- gaseous ZrCl3(NC4H8), name: trichloro(pyrrolidino)zirconium: B2GP-PLYP-D3(BJ)//ωB97X-D3(BJ) (remark: not checked against measurements) VIE 9.12 eV, IE_ad 8.30 eV, vertical electron affinity 0.30 eV, EA_adiab 0.90 eV, first VDE of the corresponding monoanion 1.49 eV
- gaseous RuBr2(CO)3, name: dibromotricarbonylruthenium: PBE0-D3(BJ)//ωB97X-D3(BJ) (remark: not checked against measurements) VIE 9.15 eV, IE_ad 8.81 eV, vertical electron affinity 2.41 eV, EA_adiab 2.87 eV, first VDE of the corresponding monoanion 3.21 eV
- gaseous ZrCpF2, name: (cyclopentadienyl)difluorozirconium: ωB97M-V//ωB97X-D3(BJ) (remark: not checked against measurements) VIE 6.84 eV, IE_ad 6.76 eV, vertical electron affinity 0.32 eV, EA_adiab 0.43 eV, first VDE of the corresponding monoanion 0.49 eV
- gaseous Co(NMe2), name: (dimethylamido)cobalt: ωB97M-V//ωB97X-D3(BJ) (remark: not checked against measurements; a ground state's spin is unsure; spin-contaminated; not a one-electron transition, so may not be a spectrum's first strong band) VIE 6.76 eV
- gaseous MoCl5(SMe2), name: pentachloro(dimethyl sulfide)molybdenum: B2GP-PLYP-D3(BJ)//ωB97X-D3(BJ) (remark: not checked against measurements) VIE 8.18 eV, vertical electron affinity 3.37 eV, EA_adiab 3.67 eV, first VDE of the corresponding monoanion 3.77 eV
- gaseous ZrCl3(NHtBu), name: (tert-butylamido)trichlorozirconium: B2GP-PLYP-D3(BJ)//ωB97X-D3(BJ) (remark: not checked against measurements) VIE 9.42 eV, IE_ad 8.79 eV, vertical electron affinity 0.41 eV, EA_adiab 0.91 eV, first VDE of the corresponding monoanion 1.42 eV
- gaseous BF, name: boron monofluoride: r2SCAN-D4//ωB97X-D3(BJ) (remark: this method's mean absolute error is over its lab check's limit) VIE 10.76 eV
- gaseous Ni(CO)2(NH3), name: amminedicarbonylnickel: PBE0-D3(BJ)//ωB97X-D3(BJ) (remark: not checked against measurements; the double hybrid and the other functionals disagree) VIE 7.05 eV, IE_ad 6.53 eV
- gaseous Ti(SMe)4, name: tetrakis(methanethiolato)titanium: r2SCAN-D4//ωB97X-D3(BJ) (remark: not checked against measurements) VIE 8.17 eV, first adiabatic ionization energy (cation relaxes to a rearranged structure) 7.79 eV, vertical electron affinity 1.16 eV, EA_adiab 1.75 eV, first VDE of the corresponding monoanion 2.03 eV
- gaseous MoCpH(CO)2, name: dicarbonyl(cyclopentadienyl)hydridomolybdenum: PBE0-D3(BJ)//ωB97X-D3(BJ) (remark: not checked against measurements; a ground state's spin is unsure) VIE 7.47 eV, IE_ad 7.19 eV, vertical electron affinity 1.39 eV, EA_adiab 1.82 eV
- gaseous [Al(NMe2)3]2, name: tris(dimethylamido)aluminium dimer: ωB97M-V//ωB97X-D3(BJ) VIE 7.37 eV
- gaseous GaMe(dmae), name: (2-dimethylaminoethoxo)(methyl)gallium: PBE0-D3(BJ)//ωB97X-D3(BJ) (remark: not checked against measurements) VIE 6.30 eV, IE_ad 5.11 eV, vertical electron affinity 0.19 eV, EA_adiab 0.79 eV, first VDE of the corresponding monoanion 1.34 eV
- gaseous GaCp, name: (cyclopentadienyl)gallium: CCSD(T)//ωB97X-D3(BJ) (remark: not checked against measurements) VIE 8.88 eV, IE_ad 8.26 eV
- gaseous Co(SiCl3), name: (trichlorosilyl)cobalt: CCSD(T)//ωB97X-D3(BJ) (remark: not checked against measurements) VIE 8.48 eV, vertical electron affinity 1.47 eV
- gaseous Fe(CO)3(SMe2), name: tricarbonyl(dimethyl sulfide)iron: B2GP-PLYP-D3(BJ)//ωB97X-D3(BJ) (remark: not checked against measurements; a ground state's spin is unsure; spin-contaminated) VIE 6.90 eV, IE_ad 6.24 eV, vertical electron affinity 0.27 eV, EA_adiab 1.19 eV
- gaseous Ge(vinyl)4, name: tetravinylgermane: PBE0-D3(BJ)//ωB97X-D3(BJ) (remark: not checked against measurements) VIE 9.11 eV, first adiabatic ionization energy (cation relaxes to a rearranged structure) 7.71 eV
- gaseous Ga(NCO)3, name: tris(isocyanato)gallium: ωB97M-V//ωB97X-D3(BJ) (remark: not checked against measurements) VIE 11.46 eV, IE_ad 10.80 eV, vertical electron affinity 0.25 eV, EA_adiab 2.11 eV, first VDE of the corresponding monoanion 3.55 eV
- gaseous GeCl(NH2)3, name: triaminochlorogermane: PBE0-D3(BJ)//ωB97X-D3(BJ) (remark: not checked against measurements) VIE 9.57 eV, IE_ad 8.77 eV, EA_adiab 0.09 eV, first VDE of the corresponding monoanion 2.27 eV
- gaseous ReF4, name: rhenium tetrafluoride: B2GP-PLYP-D3(BJ)//ωB97X-D3(BJ) (remark: not checked against measurements) VIE 10.82 eV, IE_ad 9.74 eV, vertical electron affinity 2.96 eV
- gaseous GeCl4(NMe3), name: tetrachloro(trimethylamine)germanium: PBE0-D3(BJ)//ωB97X-D3(BJ) (remark: not checked against measurements) VIE 10.00 eV, adiabatic IP (cation fragments into a weakly bound complex) 7.48 eV, vertical electron affinity 0.82 eV, adiabatic EA with the anion optimized to a complex of weakly interacting fragments 2.05 eV, E(neutral) − E(anion) at the optimised anion geometry (weakly bound fragments) 3.16 eV
- gaseous OsCp, name: (cyclopentadienyl)osmium: CCSD(T)//ωB97X-D3(BJ) (remark: a structure keeps a stray imaginary mode) VIE 6.16 eV
- gaseous ZnH(OEt), name: ethoxohydridozinc: PBE0-D3(BJ)//ωB97X-D3(BJ) (remark: not checked against measurements) VIE 9.37 eV, IE_ad 8.97 eV
- gaseous SnF4, name: tin tetrafluoride: r2SCAN-D4//ωB97X-D3(BJ) (remark: not checked against measurements) VIE 14.17 eV, IE_ad 13.62 eV, vertical electron affinity 1.49 eV, EA_adiab 2.55 eV, first VDE of the corresponding monoanion 3.89 eV
- gaseous Ta(OH), name: hydroxotantalum: ωB97M-V//ωB97X-D3(BJ) (remark: not checked against measurements) VIE 6.98 eV, vertical electron affinity 0.27 eV, EA_adiab 0.44 eV, first VDE of the corresponding monoanion 0.41 eV
- gaseous Hf(NCO)4, name: tetrakis(isocyanato)hafnium: B2GP-PLYP-D3(BJ)//ωB97X-D3(BJ) (remark: not checked against measurements) VIE 10.92 eV, IE_ad 10.76 eV, vertical electron affinity 0.58 eV, EA_adiab 1.20 eV, first VDE of the corresponding monoanion 2.57 eV
- gaseous IrF2, name: iridium difluoride: r2SCAN-D4//ωB97X-D3(BJ) (remark: not checked against measurements) VIE 10.16 eV, IE_ad 10.11 eV, EA_adiab 2.80 eV
- gaseous NiCl2(OH2), name: aquadichloronickel: CCSD(T)//ωB97X-D3(BJ) (remark: not checked against measurements; an electronic state is unsure) VIE 10.74 eV
- gaseous MoCl3(OMe), name: trichloro(methoxo)molybdenum: PBE0-D3(BJ)//ωB97X-D3(BJ) (remark: not checked against measurements) VIE 8.38 eV, IE_ad 8.04 eV, vertical electron affinity 1.35 eV, EA_adiab 2.28 eV, first VDE of the corresponding monoanion 3.17 eV
- gaseous ZrO(OH)2, name: dihydroxooxozirconium: r2SCAN-D4//ωB97X-D3(BJ) (remark: not checked against measurements) VIE 10.12 eV, IE_ad 9.22 eV, vertical electron affinity 0.95 eV, EA_adiab 1.17 eV, first VDE of the corresponding monoanion 1.20 eV
- gaseous SiF4(NH3), name: amminetetrafluorosilicon: r2SCAN-D4//ωB97X-D3(BJ) (remark: not checked against measurements) VIE 12.23 eV, adiabatic IP (cation fragments into a weakly bound complex) 9.94 eV
- gaseous GaMe2Cl, name: chlorodimethylgallium: B2GP-PLYP-D3(BJ)//ωB97X-D3(BJ) VIE 10.04 eV
- gaseous ClF2, name: chlorine difluoride: B2GP-PLYP-D3(BJ)//ωB97X-D3(BJ) (remark: not checked against measurements) VIE 12.86 eV, IE_ad 10.86 eV, vertical electron affinity 3.54 eV, EA_adiab 4.74 eV, first VDE of the corresponding monoanion 5.11 eV